First-principles data

## KNa5Be8O11 in P-1
r²SCAN results
energy above the convex hull: 0.0 meV per atom
cohesive energy per atom: 5.16 eV per atom
ρ_calc: 2.53 g/cm^3

## CsBiZnSe3 in P21/m
r²SCAN+rVV10 results
energy above the convex hull: 21 meV per atom
cohesive energy per atom: 3.07 eV per atom
ρ_calc: 5.52 g/cm^3
energy of formation including the spin-orbit interaction: -0.836 eV per atom

## tetragonal Ac2CoO6Tl in P4mm
r²SCAN+U results
energy above the convex hull: 126 meV per atom
ρ_calc: 8.75 g/cm^3
energy of formation including the spin-orbit interaction: -2.294 eV per atom

## monoclinic AgI6K2Rb3 in C2/m
r²SCAN+rVV10 results
energy above the convex hull: 49 meV per atom
cohesive energy per atom: 2.78 eV per atom
ρ_calc: 3.93 g/cm^3
energy of formation including the spin-orbit interaction: -1.411 eV per atom